Simulation summary

r²SCAN predicts that monoclinic Na$_{3}$YIn$_{2}$O$_{6}$ (space group C2/m, #12) has a distance to the next valence band of 0.00 eV.
r²SCAN+rVV10 gives triclinic C$_{13}$H$_{10}$N$_{2}$O$_{6}$S (space group P$\bar{1}$, #2) a distance to the next valence band of 0.12 eV.
r²SCAN+rVV10 gives rhombohedral CsTlZn$_{2}$Cl$_{8}$ (space group R$\bar{3}$, #148) a distance to the next valence band of 0.00 eV.
r²SCAN predicts that monoclinic CaMgTaN$_{3}$ (space group P2$_{1}$/m, #11) has a distance to the next valence band of 0.13 eV.
r²SCAN+rVV10 predicts that orthorhombic GeF$_{2}$ (space group Pnma, #62) has a distance to the next valence band of 0.00 eV.
r²SCAN+rVV10 gives monoclinic ordered InI$_{0.2}$Br$_{0.8}$ (space group C2/m, #12) a distance to the next valence band of 0.76 eV.
r²SCAN+rVV10 predicts that monoclinic C$_{14}$H$_{26}$N$_{2}$O$_{8}$ (space group C2, #5) has a distance to the next valence band of 0.00 eV.
r²SCAN+rVV10 gives C6H24F6N2O2Sn (space group C2/m) a distance to the next valence band of 0.00 eV.
r²SCAN+rVV10 gives LuCl3 (space group R-3) a distance to the next valence band of 0.13 eV.
r²SCAN+rVV10 gives monoclinic C$_{13}$H$_{16}$N$_{2}$O$_{9}$ (space group P2$_{1}$, #4) a distance to the next valence band of 0.00 eV.
r²SCAN+rVV10 predicts that rhombohedral YInSe$_{2}$ (space group R$\bar{3}$m, #166) has a distance to the next valence band of 1.61 eV.
r²SCAN+rVV10 predicts that monoclinic RbLuGeSe$_{3}$ (space group P2$_{1}$/m, #11) has a distance to the next valence band of 0.41 eV.